r²SCAN+D3(BJ) gives the Ba<sub>Cs</sub> defect in monoclinic Br<sub>2</sub>Cs<sub>2</sub>I<sub>4</sub>Ta (space group C2/m) (1/8 substitution) an energy of substitution of -0.80 eV.

vdW-DF3-opt1 gives the Cd<sub>In</sub> defect in hexagonal InN<sub>2</sub>STi<sub>4</sub> (space group P-6m2) (1/4 substitution) a density of states within about 0.4 eV of the Fermi energy of 0.485 states/eV per atom.

r2SCAN meta-GGA gives CdHgZn8Se6Te4 (space group C2) an atomic volume of 26.2 A^3/atom.

BEEF-vdW predicts that orthorhombic BaCd (space group Pmma) has a density of states within about 0.4 eV of the Fermi energy of 0.893 states/eV per atom.

HSE12 gives a two-dimensional crystal of trigonal ClSbSe (space group P3m1) (2 monolayers) a theoretical band-gap energy of 1.30 eV.

PET-MAD-S 1.6 (machine-learned potential) gives tetragonal Ga<sub>2</sub>InRh<sub>8</sub>Ti<sub>2</sub>Zn<sub>3</sub> (space group I4/mmm) an atomic volume of 14.1 A^3/atom.

PET-OMat-S (machine-learned potential) gives MgScPt (space group P-62m) a Voigt–Reuss–Hill shear modulus of 24.11 GPa, an aggregate Young's modulus Y (VRH) of 66.61 GPa, an elastic modulus C<sub>11</sub> of 120.2 GPa, an elastic modulus C<sub>12</sub> of 86.59 GPa, an elastic modulus C<sub>13</sub> of 80.53 GPa and an elastic modulus C<sub>33</sub> of 109.6 GPa.

r2SCAN meta-GGA gives the neutral v<sub>S</sub> defect (site 1 of 4) in monoclinic HgS<sub>4</sub>SeZn<sub>4</sub> (space group Cm) (30 atoms/cell) an average outward breathing displacement of the defect's nearest neighbours of -0.068 Å and a largest displacement magnitude among host-lattice atoms of 0.678 Å.

r²SCAN+rVV10 predicts that the Pt<sub>Au</sub> defect in orthorhombic AuBiRb<sub>2</sub> (space group Cmcm) (1/8 substitution) has an energy of substitution of 0.85 eV.

OFR2 gives the neutral v<sub>In</sub> defect (site 3 of 3) in monoclinic Ga<sub>2</sub>In<sub>3</sub>N<sub>8</sub>Y<sub>3</sub> (space group Pm) (32 atoms/cell) a total spin magnetic moment of the cell of 3 μB and a largest local magnetic moment (spin contribution) of 0.589 μB.

PBEsol+DMFT predicts that a two-dimensional crystal of rhombohedral PSe<sub>2</sub>Ti<sub>2</sub> (space group R-3m) (1 ML) has a largest long-lived d-shell local moment in the paramagnetic state of 0.065 μB, a largest instantaneous d-electron local moment of 1.546 μB and a quasiparticle mass renormalization of 1.127.

r2SCAN meta-GGA predicts that the neutral Va<sub>V</sub> defect (site 1 of 7) in orthorhombic Pd<sub>3</sub>V<sub>13</sub> (space group Amm2) (32 atoms/cell) has a largest displacement magnitude among host-lattice atoms of 0.103 Å.

TASK predicts that tetragonal Co<sub>2</sub>InSc (space group P4/mmm) has a density of states within about 0.4 eV of the Fermi energy of 0.416 states/eV per atom.

DFT (PBEsol) predicts that a neutral La vacancy (12-fold site) in La2Al2Ge (space group Cmcm) (30-atom cell) has a density of states within about 0.4 eV of the Fermi energy of 0.672 states/eV per atom.

HSE06 hybrid DFT predicts that a (100)-oriented surface of triclinic BaI<sub>4</sub> (space group P-1) (thickness t = 23.0 Å) has an ionization potential (IP) of 6.64 eV.

HSE06 hybrid DFT gives monoclinic C<sub>2</sub>SiTa (space group Cm) (remark: doubtful: it includes the strain energy of another functional's geometry) an E<sub>f</sub> of 0.00 eV per atom.